Crystal & Case & Functional & Remark & Result \\
\hline
amorphous In-Ga-Zn-O (In:Ga:Zn = 2:1:1) & Zn atom (bonded to 4 O; 3.41 Å from the defect) at an O vacancy holding two H (charge 0; as two H on metals; the missing O was bonded to 1 In, 1 Ga and 1 Zn; nearest metals Zn at 1.5 Å, Ga at 2.0 Å, In at 2.2 Å, Ga at 2.8 Å and Zn at 3.7 Å) & HSE06 on r2SCAN geometries & such values missed their lab check; a learned potential made the glass & quadrupole coupling C_Q of ⁶⁷Zn -25.3 MHz \\
a-InGaZnO₄ (cooling rate 3 K/ps) & Zn atom (bonded to 4 O at 1.87 to 2.10 Å), quenched structure 1, no defects & r2SCAN with semicore states & such values missed their lab check; a learned potential made the glass & quadrupole coupling C_Q of ⁶⁷Zn 24.7 MHz \\
a-InZnO (In:Zn = 1:5) & Zn atom (bonded to 4 O; 2.92 Å from the defect) at an O vacancy (charge 0; the missing O was bonded to 1 In and 3 Zn; nearest metals Zn at 1.7 Å, Zn at 1.8 Å, Zn at 2.1 Å, In at 2.2 Å and Zn at 2.9 Å) & LAK on r2SCAN geometries & such values missed their lab check; a learned potential made the glass; it may ionize in a larger cell & quadrupole coupling C_Q of ⁶⁷Zn 26.7 MHz \\
a-GaZnO (Ga:Zn = 1:5) & Zn atom (bonded to 4 O; 3.47 Å from the defect) (the lower in coupling of 2 such) at an O vacancy (charge +2; the missing O was bonded to 4 Zn; nearest metals Zn at 2.1 Å, Zn at 2.3 Å, Zn at 2.3 Å, Zn at 2.4 Å and Zn at 2.9 Å) & HSE06 on r2SCAN geometries & such values missed their lab check; a learned potential made the glass & quadrupole coupling C_Q of ⁶⁷Zn -18.5 MHz \\
a-GaZnO (Ga:Zn = 1:1) & Zn atom (bonded to 4 O at 1.91 to 2.02 Å), quenched structure 2, no defects & r2SCAN with semicore states & such values missed their lab check; a learned potential made the glass & quadrupole coupling C_Q of ⁶⁷Zn 21.7 MHz \\
amorphous In-Ga-Zn-O (In:Ga:Zn = 1:3:6) & Zn atom (bonded to 3 O at 1.85 to 1.93 Å), quenched structure 2, no defects & LAK on r2SCAN geometries & such values missed their lab check; a learned potential made the glass & quadrupole coupling C_Q of ⁶⁷Zn 56.0 MHz \\
amorphous In-Ga-Zn oxide (In:Ga:Zn = 1:1:4) & Zn atom (neighbours O at 1.85, 1.89 and 1.92 Å; nearest metal Zn at 2.77 Å; 2.44 Å from the defect) at an O vacancy (charge +2; the missing O was bonded to 1 In and 3 Zn; nearest metals Zn at 2.4 Å, Zn at 2.4 Å, Zn at 2.4 Å, In at 2.6 Å and Zn at 3.1 Å) & HSE06 on r2SCAN geometries & such values missed their lab check; a learned potential made the glass; includes a lasting rearrangement of the glass & quadrupole coupling C_Q of ⁶⁷Zn 55.6 MHz; field-gradient asymmetry η 0.41 \\
amorphous In-Zn oxide (In:Zn = 1:3) & Zn atom (bonded to 5 O; 1.84 Å from the defect) at an O vacancy (charge 0; the missing O was bonded to 1 In and 3 Zn; nearest metals In at 1.7 Å, Zn at 1.8 Å, Zn at 1.9 Å, Zn at 2.3 Å and Zn at 3.4 Å) & HSE06 on r2SCAN geometries & such values missed their lab check; a learned potential made the glass & quadrupole coupling C_Q of ⁶⁷Zn 10.2 MHz \\
amorphous Ga-Zn oxide (Ga:Zn = 1:2) & Zn atom (bonded to 4 O and 1 H; to 4 O without the defect; 1.70 Å from the defect) at interstitial H (charge -1; as H on metal; nearest metals Zn at 1.6 Å, Zn at 1.7 Å, Zn at 2.9 Å, Ga at 3.0 Å and Zn at 3.2 Å) & HSE06 on r2SCAN geometries & such values missed their lab check; a learned potential made the glass; usually not the lowest form at this charge & quadrupole coupling C_Q of ⁶⁷Zn 15.9 MHz \\
amorphous In-Ga-Zn-O (In:Ga:Zn = 5:1:3) & Zn atom (bonded to 4 O at 1.92 to 2.10 Å), quenched structure 3, no defects & LAK on r2SCAN geometries & such values missed their lab check; a learned potential made the glass & quadrupole coupling C_Q of ⁶⁷Zn -23.8 MHz \\
a-InZnO (In:Zn = 1:2) & Zn atom (bonded to 4 O; 3.57 Å from the defect) at an O vacancy (charge +2; the missing O was bonded to 2 In and 2 Zn; nearest metals In at 2.2 Å, Zn at 2.3 Å, Zn at 2.4 Å, In at 2.6 Å and Zn at 3.4 Å) & r²SCAN & such values missed their lab check; a learned potential made the glass; includes a lasting rearrangement of the glass & quadrupole coupling C_Q of ⁶⁷Zn -26.3 MHz; field-gradient asymmetry η 0.42 \\
amorphous In-Ga-Zn-O (In:Ga:Zn = 5:1:6) & Zn atom (bonded to 4 O; 3.68 Å from the defect) at an O vacancy (charge +2; the missing O was bonded to 4 In; nearest metals In at 1.8 Å, In at 2.2 Å, In at 2.2 Å, In at 2.8 Å and In at 3.6 Å) & r²SCAN & such values missed their lab check; a learned potential made the glass; includes a lasting rearrangement of the glass & quadrupole coupling C_Q of ⁶⁷Zn 21.9 MHz; field-gradient asymmetry η 0.82 \\
amorphous In-Ga-Zn-O (In:Ga:Zn = 1:3:2) & Zn atom (bonded to 4 O; 3.82 Å from the defect) at an O vacancy holding two H (charge 0; as two H on metals; the missing O was bonded to 2 In and 1 Ga; nearest metals In at 1.8 Å, Ga at 1.8 Å, In at 2.3 Å, Ga at 3.1 Å and Ga at 3.2 Å) & HSE06 on r2SCAN geometries & such values missed their lab check; a learned potential made the glass & quadrupole coupling C_Q of ⁶⁷Zn 22.3 MHz \\
amorphous In-Ga-Zn oxide (In:Ga:Zn = 4:2:3) & Zn atom (neighbours O at 1.91, 1.96, 1.99 and 2.02 Å; nearest metal Zn at 3.07 Å; 2.67 Å from the defect) at interstitial H (charge +1; as a hydroxyl; nearest metals Zn at 2.5 Å, Zn at 2.7 Å, Zn at 2.8 Å, In at 2.9 Å and Ga at 3.6 Å) & HSE06 on r2SCAN geometries & such values missed their lab check; a learned potential made the glass & quadrupole coupling C_Q of ⁶⁷Zn 27.4 MHz; field-gradient asymmetry η 0.31 \\
amorphous In-Ga-Zn-O (In:Ga:Zn = 2:2:1) & Zn atom (bonded to 4 O at 1.90 to 2.13 Å), quenched structure 5, no defects & LAK on r2SCAN geometries & such values missed their lab check; a learned potential made the glass & quadrupole coupling C_Q of ⁶⁷Zn -34.2 MHz \\
amorphous In-Ga-Zn oxide (In:Ga:Zn = 1:1:2) & Zn atom (bonded to 4 O; 2.95 Å from the defect) at an O vacancy holding two H (charge 0; as two H on metals; the missing O was bonded to 2 In and 2 Zn; nearest metals Zn at 1.8 Å, In at 2.2 Å, In at 2.4 Å, Zn at 3.0 Å and Ga at 3.4 Å) & LAK on r2SCAN geometries & such values missed their lab check; a learned potential made the glass & quadrupole coupling C_Q of ⁶⁷Zn 38.9 MHz \\
amorphous In-Ga-Zn-O (In:Ga:Zn = 2:3:1) & Zn atom (bonded to 5 O at 1.92 to 2.35 Å), quenched structure 1, no defects & HSE06 on r2SCAN geometries & such values missed their lab check; a learned potential made the glass & quadrupole coupling C_Q of ⁶⁷Zn 24.9 MHz \\
amorphous In-Ga-Zn-O (In:Ga:Zn = 2:1:2) & Zn atom (with a share of the trapped electrons; neighbours O at 1.94, 1.99 and 2.03 Å; nearest metal In at 2.56 Å; 1.8 Å from the defect) at an O vacancy (charge 0; the missing O was bonded to 2 In and 2 Zn; nearest metals Zn at 1.8 Å, In at 1.9 Å, Zn at 2.2 Å, In at 2.5 Å and In at 2.9 Å) & r²SCAN & such values missed their lab check; a learned potential made the glass; it may ionize in a larger cell; the sign means little, as η is near 1 & quadrupole coupling C_Q of ⁶⁷Zn 19.3 MHz; field-gradient asymmetry η 0.99 \\
a-InZnO (In:Zn = 5:1) & Zn atom (bonded to 4 O; 3.15 Å from the defect) at an O vacancy holding one H (charge +1; as H on metal; the missing O was bonded to 4 In and 1 Zn; nearest metals Zn at 1.9 Å, In at 2.4 Å, In at 2.6 Å, In at 2.8 Å and In at 2.8 Å) & HSE06 on r2SCAN geometries & such values missed their lab check; a learned potential made the glass & quadrupole coupling C_Q of ⁶⁷Zn -22.8 MHz \\
amorphous In-Ga-Zn-O (In:Ga:Zn = 3:1:1) & Zn atom (bonded to 4 O at 1.91 to 2.02 Å), quenched structure 2, no defects & r2SCAN with semicore states & such values missed their lab check; a learned potential made the glass; the sign means little, as η is near 1 & quadrupole coupling C_Q of ⁶⁷Zn -14.6 MHz \\
a-InZnO (In:Zn = 1:1) & Zn atom (bonded to 4 O at 1.92 to 2.05 Å) (the lower in coupling of 2 such), quenched structure 2, no defects & LAK on r2SCAN geometries & such values missed their lab check; a learned potential made the glass & quadrupole coupling C_Q of ⁶⁷Zn -22.2 MHz \\